DFT results

1L-SrFI/1L-MoSTe / HSE06 with r²SCAN's spin-orbit shift / calculated band gap of MoSTe 1.49 eV / calculated band gap of SrFI 5.42 eV